Computed values

Compound & Symmetry & Case & Functional & Remark & Result \\
\hline
manganese hexafluorotitanate (MnTiF$_6$) & Fm$\bar{3}$m, cubic & neutral interstitial He atom, 32 atoms/cell & r2SCAN+rVV10 & - & M$_{tot}$ per cell 20 μ_B; largest on-site spin moment 4.392 μ_B \\
Ga1 Mo1 O4 & I4$_1$md, tetragonal & neutral antisite Mo on the Ga sublattice, 36 atoms/cell & r2SCAN & - & M$_{tot}$ per cell 9 μ_B; largest on-site spin moment 1.186 μ_B \\
orthorhombic zinc silicon nitride & Pna2$_1$, orthorhombic & Ni on the Si site, substitution level 1/8 & WC & - & M$_{tot}$ per cell 2 μ_B; largest on-site spin moment 1.128 μ_B \\
Cd1 Ni4 Yb1 & F$\bar{4}$3m, cubic & Cu on the Ni site, substitution level 1/16 & mBEEF & doubtful; 4f moments left out & M$_{tot}$ per cell 5.04 μ_B \\
delafossite PdCoO$_2$ & R$\bar{3}$m, rhombohedral & Li on the Co site, substitution level 1/7 & PBEsol & doubtful & M$_{tot}$ per cell 0.386 μ_B \\
K2 Nb1 O6 Sn1 & Fm$\bar{3}$m, cubic & vanadium on the Nb site, substitution level 1/4 & HSEsol & doubtful: the k-mesh, or the interpolation on it, may be too coarse & M$_{tot}$ per cell 2.506 μ_B; largest on-site spin moment 0.402 μ_B \\
Co2 Ni1 Ru1 & P4/mmm, tetragonal & neutral vacancy on the Co sublattice, 32 atoms/cell & HSE06 & - & M$_{tot}$ per cell 53.46 μ_B; largest on-site spin moment 2.306 μ_B \\
spinel nickel germanate & - & In on the Ni site, substitution level 1/8 & PBEsol & - & M$_{tot}$ per cell 13.04 μ_B; largest on-site spin moment 1.542 μ_B \\
CsAuNH3 & C2/c & Hg substituting for Au, 1 in 8 & r2SCAN & doubtful & M$_{tot}$ per cell 0.334 μ_B; largest on-site spin moment 0.021 μ_B \\
ZnTe & F-43m & Sc substituting for Zn, 1 in 16 & PBEsol & doubtful: the moment doesn't fit the electron count, so bands are partly filled on this k-mesh & M$_{tot}$ per cell 0.750 μ_B; largest on-site spin moment 0.413 μ_B \\
Pt2 Se6 Sn1 & - & In on the Sn site in a sheet, substitution level 1/4 & vdW-DF-cx & doubtful & M$_{tot}$ per cell 0.469 μ_B; largest on-site spin moment 0.052 μ_B \\
MgLa3AlS7 & P63 & Sb substituting for S (site 3 of 3), 1 in 14 & PBEsol & doubtful & M$_{tot}$ per cell 0.500 μ_B; largest on-site spin moment 0.133 μ_B \\
MgMnC2O6 & R-3 & neutral Mn vacancy, 40-atom cell & mBEEF & - & M$_{tot}$ per cell 13 μ_B; largest on-site spin moment 4.515 μ_B \\
K2NiF4-type barium orthostannate & - & Na on the Sn site, substitution level 1/5 & r2SCAN+D3(BJ)-ATM & - & M$_{tot}$ per cell 3 μ_B \\
palladium pyrophosphate (Pd$_2$P$_2$O$_7$) & C2/c, monoclinic & Ga on the Pd site (site 2 of 2), substitution level 1/8 & r2SCAN & - & M$_{tot}$ per cell 1 μ_B; largest on-site spin moment 0.728 μ_B \\
ordered In$_{0.5}$Sc$_{0.5}$N & Pmc2$_1$, orthorhombic & neutral vacancy on the In sublattice, 32 atoms/cell & r2SCAN & - & M$_{tot}$ per cell 3.001 μ_B; largest on-site spin moment 0.515 μ_B \\
ordered Mg$_{0.5}$Zn$_{0.5}$Ga$_2$O$_4$ & R3m, rhombohedral & neutral vacancy on the Ga sublattice (6-fold site), 56 atoms/cell & TASK & - & M$_{tot}$ per cell 2.999 μ_B; largest on-site spin moment 0.602 μ_B \\
ZrSn3Se8 & P-1 & Cr substituting for Sn (site 1 of 2), 1 in 6 & r2SCAN+rVV10 & doubtful: the moment doesn't fit the electron count, so bands are partly filled on this k-mesh & M$_{tot}$ per cell 2.623 μ_B; largest on-site spin moment 2.966 μ_B \\
cubic strontium titanate & Pm$\bar{3}$m, cubic & Si on the O site, substitution level 1/24 & PBEsol & doubtful: the moment doesn't fit the electron count, so bands are partly filled on this k-mesh & M$_{tot}$ per cell 1.889 μ_B; largest on-site spin moment 0.510 μ_B \\
I6 Nb1 V1 & P$\bar{3}$1m, trigonal & neutral antisite Nb on the I sublattice, 24 atoms/cell & r2SCAN-L & - & M$_{tot}$ per cell 6 μ_B; largest on-site spin moment 2.470 μ_B \\
ordered Rb$_{0.5}$K$_{1.5}$NaAs & P3m1, trigonal & neutral vacancy on the Na sublattice (site 1 of 2), 32 atoms/cell & LDA & - & M$_{tot}$ per cell 1 μ_B; largest on-site spin moment 0.309 μ_B \\
Al1 In2 O6 V1 & R3, rhombohedral & neutral antisite vanadium on the In sublattice (site 2 of 2), 40 atoms/cell & AK13 & - & M$_{tot}$ per cell 9.998 μ_B; largest on-site spin moment 1.957 μ_B \\
ordered Sn$_{0.8}$Ge$_{0.2}$S$_{0.8}$Se$_{0.2}$ & Cm, monoclinic & In on the Sn site (site 1 of 4), substitution level 1/12 & PBEsol & doubtful & M$_{tot}$ per cell 0.063 μ_B; largest on-site spin moment 0.011 μ_B \\
t-selenium & - & substitutional Mn dopant, Mn doping level: 5.56% & rVV10 & - & M$_{tot}$ per cell 3 μ_B; largest on-site spin moment 3.053 μ_B \\